First-principles data

According to r²SCAN, Sc₆GaAs₂ (scandium gallium arsenide) (P6̄2m) has a plasma frequency of 1.76 eV, an RMS Fermi velocity of 2.22 ×10⁵ m/s, an electrical resistivity times electron MFP of 39.3 ×10⁻¹⁶ Ω m², a plasma frequency along the direction where it is lowest of 1.43 eV, an ωp,max of 2.27 eV and a product of bulk resistivity and mean free path (ρ0λ) along the optimal axis of 26.7 ×10⁻¹⁶ Ω m².
At the r²SCAN level, Cu₇Al intermetallic (Fm3̄m) shows a real dielectric function ε1(633 nm) of -11 and an imaginary permittivity ε″ at 633 nm of 6.4.
According to r²SCAN, Sr₂MgPtO₆ (strontium magnesium platinum oxide) (Fm3̄m) has a theoretical band gap including spin-orbit coupling of 0.00 eV.
According to r²SCAN, titanium (Ti) (Cmcm) has a stiffness matrix element C44 of 49.2 GPa, a stiffness matrix element C55 of 58.7 GPa and a stiffness matrix element C66 of 41.2 GPa.
According to r2SCAN+U, CrCoGeO₆ (P4₂nm) has a shortest Co–O distance of 1.87 Å, a shortest Cr–O distance of 1.87 Å and a shortest Ge–O distance of 1.87 Å.
According to r²SCAN, Ba4PtAg3 (Pmm2) has an average volume per atom of 34.4 Å^3/atom.
At the r²SCAN level, FrTl2F7 (Cmmm) shows a Vzz(Fr) of 17.6 ×10²¹ V/m², an EFG asymmetry parameter η at the Fr site of 0.90, a Vzz(Tl) of -10.7 ×10²¹ V/m² and an EFG asymmetry parameter η at the Tl site of 0.47.
According to r²SCAN, MgBa₃Ge₂O₈ (P3̄m1) has a ΔEf of -2.68 eV atom⁻¹.
According to r2SCAN+rVV10, C₆H₃ONCl₄ (P1̄) has a per-atom electron population of the occupied N(2p) states of 3.4, a DOS-weighted average of E − E_VBM over occupied N 2p states of -6.16 eV, a per-atom electron population of the occupied Cl(3p) states of 5.0 and a DOS-weighted average of E − E_VBM over occupied Cl 3p states of -3.40 eV.
At the r2SCAN+rVV10 level, Rb₃LiU₃S₈ (rubidium lithium uranium sulfide) (R3̄m) shows a site-projected magnetic moment of U of 1.91 μB.
According to r²SCAN, Sc₂TaRh₅B₂ (scandium tantalum rhodium boride) (P4/mbm) has a volume-normalized absorption cross section of a small nanosphere in water (400–700 nm) of 11 μm²/μm³ and a volume-normalized absorption cross section of a small nanosphere in water (700–1350 nm) of 5.5 μm²/μm³.
According to r²SCAN, Rb₂LiGa₃F₁₂ (rubidium lithium gallium fluoride) (R3̄m) has a magnitude of CQ(Li) of 0.027 MHz, a highest ν_NQR(Li) of 0.013 MHz, a Vzz(Ga) of -9.27 ×10²¹ V/m², an EFG asymmetry parameter η at the Ga site of 0.09, a magnitude of CQ(Ga) of 38.3 MHz and a highest ν_NQR(Ga) of 19.2 MHz.